formula & case & theory & remark & result \\
\hline
a-InGaO (In:Ga = 3:1) & Ga atom (bonded to 4 O at 1.81 to 1.93 Å), defect-free, melt-quenched sample 5 & LAK on r2SCAN geometries & such values missed their lab check; a learned potential made the glass; the sign means little, as η is near 1 & gallium-71 quadrupolar coupling C_Q 17.6 MHz \\
a-InZnO (In:Zn = 1:3) & O atom (bonded to 2 In and 2 Zn; 2.83 Å from the defect) at an O vacancy (charge 0; the missing O was bonded to 2 In and 1 Zn; nearest metals Zn at 1.2 Å, In at 1.9 Å, In at 2.1 Å, Zn at 3.2 Å and Zn at 3.4 Å) & r2SCAN meta-GGA & not checked against measurements; a learned potential made the glass; with the core hole its sign may differ & O 1s binding energy shift in the initial-state approximation, relative to the O mean in the pristine film 0.40 eV; O 1s binding energy shift without final-state effects, relative to the same atom in the absence of the defect 0.10 eV \\